Computed values

1. gaseous BCl2(Me-amd), name: dichloro(N,N'-dimethylacetamidinato)borane: ωB97X-D3(BJ) boron–chlorine distance (centre to ligand) 1.820 angstrom, boron–nitrogen distance (centre to ligand) 1.576 angstrom, chlorine–boron–chlorine angle 114 °, smallest Cl–B–N bond angle 113 °, maximum bond angle θ(Cl-B-N) 115 °, nitrogen–boron–nitrogen angle 82 °
2. gaseous [BCl2(OiPr)]2: PBE0-D3(BJ) interatomic distance between the central boron atom and the chlorine atom of the ligand 1.808 angstrom, interatomic distance between the central boron atom and the oxygen atom of the ligand 1.513 angstrom, IAO net atomic charge on the central boron atom 0.33 e, Bader charge of the central B atom 2.20 e, internuclear distance between the central atoms 2.187 angstrom
3. gaseous BClBr2, name: dibromochloroborane: ωB97X-D3(BJ) distance between B and Cl 1.733 angstrom, boron–bromine distance (centre to ligand) 1.896 angstrom, bromine–boron–bromine angle 120 °, θ(Br–B–Cl) 120 °
4. saddle point for the gas-phase BCl₃ + HCOOH → BCl₂OCHO + HCl protonolysis reaction, singlet path: ωB97X-D3(BJ) interatomic distance R(B-Cl) of the cleaving bond 2.28 angstrom, B-Cl Mayer bond order (breaking bond) 0.52, interatomic distance R(H-O) of the cleaving bond 1.42 angstrom, H-O Mayer bond order (breaking bond) 0.23, length of the forming B–O bond 1.44 angstrom, Mayer bond order (MBO) of the B–O bond being formed 1.04
5. gaseous BCl(NEtMe)⁺, singlet, cation of: chloro(ethylmethylamido)boron: ωB97X-D3(BJ) distance between B and Cl 1.636 angstrom, distance between B and N 1.320 angstrom, θ(Cl–B–N) 178 °
6. gas-phase formation of BCl₂OCH(CH₃)₂ and HCl from BCl₃ and CH₃CH(CH₃)OH by protonolysis: ωB97X-D3(BJ) reacting B-Cl bond length in reactant 1 1.74 angstrom, B–Cl Mayer bond order in the first reactant (reacting bond) 1.33, q(B) (Hirshfeld, reactant 1) 0.16 e, second reactant's reacting H–O bond length 0.96 angstrom, H-O Mayer BO (reacting bond, reactant 2) 0.98
7. gaseous BCl2(NEtMe)⁻, doublet, anion of: dichloro(ethylmethylamino)borane: ωB97X-D3(BJ) (remark: the ion is at best metastable) boron–chlorine distance (centre to ligand) 1.889 angstrom, distance between B and N 1.484 angstrom, chlorine–boron–chlorine angle 110 °, θ(Cl–B–N) 113 °
8. the gas-phase protolysis BCl3 + HCOOH → BCl2OCHO + HCl: ωB97X-D3(BJ) reacting B-Cl bond length in reactant 1 1.74 angstrom, B–Cl Mayer bond order in the first reactant (reacting bond) 1.33, q(B) (Hirshfeld, reactant 1) 0.16 e, second reactant's reacting H–O bond length 0.97 angstrom, H-O Mayer BO (reacting bond, reactant 2) 0.95
9. gaseous BCl2(NH2)⁺, doublet, cation of: aminodichloroborane: ωB97X-D3(BJ) boron–chlorine distance (centre to ligand) 1.699 angstrom, distance between B and N 1.517 angstrom, chlorine–boron–chlorine angle 130 °, θ(Cl–B–N) 115 °
10. gaseous BCl2(PH3)⁻, singlet, anion of: dichloro(phosphine)boron: ωB97X-D3(BJ) boron–chlorine distance (centre to ligand) 1.803 angstrom, distance between B and P 1.835 angstrom, chlorine–boron–chlorine angle 114 °, θ(Cl–B–P) 123 °
11. gaseous BCl2(OPh): PBE0-D3(BJ) interatomic distance between the central boron atom and the chlorine atom of the ligand 1.749 angstrom, interatomic distance between the central boron atom and the oxygen atom of the ligand 1.341 angstrom, IAO net atomic charge on the central boron atom 0.35 e, Bader charge of the central B atom 2.19 e
12. gaseous BCl(AsH3), name: (arsine)chloroboron: ωB97X-D3(BJ) (remark: the neutral has a lower form) distance between B and Cl 1.716 angstrom, distance between B and As 3.087 angstrom, θ(As–B–Cl) 111 °
13. gaseous BCl2I, name: dichloroiodoborane: ωB97X-D3(BJ) boron–chlorine distance (centre to ligand) 1.735 angstrom, distance between B and I 2.108 angstrom, chlorine–boron–chlorine angle 120 °, θ(Cl–B–I) 120 °
14. gas-phase formation of BCl₂OCH₃ and HCl from BCl₃ and CH₃OH by protonolysis: ωB97X-D3(BJ) reacting B-Cl bond length in reactant 1 1.74 angstrom, B–Cl Mayer bond order in the first reactant (reacting bond) 1.33, q(B) (Hirshfeld, reactant 1) 0.16 e, second reactant's reacting H–O bond length 0.96 angstrom, H-O Mayer BO (reacting bond, reactant 2) 0.98
15. ligand redistribution BF₃(g) + AlCl₃(g) → BClF₂(g) + AlCl₂F(g): ωB97X-D3(BJ) interatomic distance R(B-Cl) of the newly created bond in the first product 1.74 angstrom, Mayer bond order between the newly bonded B and Cl atoms in the first product 1.30, Hirshfeld partial charge on the B atom of the first product 0.34 e, Al–F internuclear separation for the new bond in the second-listed product 1.64 angstrom, second-product Mayer bond order for the newly created Al–F bond 1.15, Hirshfeld charge on Al in the second product 0.64 e
16. entrance-channel complex of the gas-phase RuCl₂(CO)₃ + BH₃ → RuHCl(CO)₃ + BH₂Cl exchange reaction, singlet: ωB97X-D3(BJ) B-Cl internuclear distance for the bond formed in going from reactants to products 3.30 angstrom, Mayer bond order of the B–Cl bond formed in the reaction 0.00